GGA-PBEsol run on tetragonal V3Mo2Ru (P4/mmm, No. 123), Co(Ru), 1 in 4 finished: average DOS within approximately ±0.4 eV of the Fermi level = 0.785 states/eV per atom, spin polarization near the Fermi level = 5.31 %, net spin magnetisation per cell = 1.299 μB, largest atomic spin magnetic moment = 0.971 μB
r²SCAN run on orthorhombic Cs2AgCl (Cmcm, No. 63), (0 0 1) surface, 9.8 Å film finished: avg. NN distance rNN = 3.285 Å, geometric slab thickness excluding atomic radii = 7.768 Å, minimum interatomic distance = 2.875 Å
PET-OMat-S (machine-learned potential) run on MgZn3Se2Te2 (Cmm2) finished: volume = 27.5 Å³/atom
DFT-LDA run on trigonal Li3YAs2 (P-3m1, No. 164), (10-10) surface, 10.9 Å film finished: CBM depth below vacuum = 3.90 eV
DFT-LDA run on Ti3NbGe8 (C222) finished: average DOS within approximately ±0.4 eV of the Fermi level = 0.345 states/eV per atom
r2SCAN+SOC run on orthorhombic CsUAuSe3 (Cmcm, No. 63), (1 1 0) surface, 8.0 Å film finished: CBM depth below vacuum = 3.91 eV
HISS+SOC run on orthorhombic CsAc2F7 (Cmmm, No. 65), (1 0 0) surface, 7.8 Å film finished: calculated minimum direct energy gap = 8.025 eV
r²SCAN run on LaIr4B4 (P42/n), neutral H interstitial, 36-atom cell, from the pure elements finished: defect formation enthalpy ΔHf = 0.78 eV
BEEF-vdW run on orthorhombic YZr3N4 (Cmmm, No. 65), neutral H(i), 32-atom cell, from the pure elements (remark: doubtful: it includes the strain energy of another functional's geometry) finished: defect formation enthalpy ΔHf = 1.36 eV
DFT-LDA run on tetragonal HfTa2Ge2 (P4/mbm, No. 127), (1 0 0) surface, 3.5 Å film finished: average DOS within approximately ±0.2 eV of the Fermi level = 1.206 states/eV per atom
r²SCAN run on orthorhombic AgAlO2 finished: calculated electronic band gap = 1.28 eV [expt.: band gap = 2.95 eV (orthorhombic β)]
N12 run on trigonal GaAl3AsSb3 (P3m1, No. 156), neutral Sb(As), 32-atom cell, from the pure elements finished: defect formation enthalpy ΔHf = 0.28 eV